DFT results

The complex formed by a sulfur atom occupying an arsenic lattice site and a magnesium atom occupying a gallium lattice site (SAs–MgGa) in GaAs (q = 0, C3v) was studied in RPBE at r²SCAN's lattice, where its mean S–Ga distance over 3 neighbors of the defect S atom in a 64-site cell with one k-point equals 2.446 Å and its Mg-S bond distance at the defect in the 64-site cell with one k-point equals 2.465 Å.